WN [Pm-3m], interstitial Ge by RPBE on r2SCAN geometries (remark: not checked against measurements) → solution energy of Ge relative to bulk Ge 2.85 eV